Calculations on a pair made of W incorporated on the In sublattice and a vacancy on the In sublattice in c-In$_{2}$O$_{3}$ (charge +1, spin 1/2, on the In site with 6 O at a mean 2.18 Å and the In site with 6 O at a mean 2.19 Å, about C1 symmetry, nucleus: W with 6 O at 1.78 to 2.15 Å, part of the defect, 5.44 Å from the atom with the most spin) with DD-PBE0 on HSE06 geometries (remark: transition-metal guests' couplings missed their lab check; this charge is never the stable one; the isotropic part lacks core polarization) yield a dipolar hyperfine constant T(¹⁸³W) (A∥ = A$_{iso}$ + 2T) of 0.02 MHz.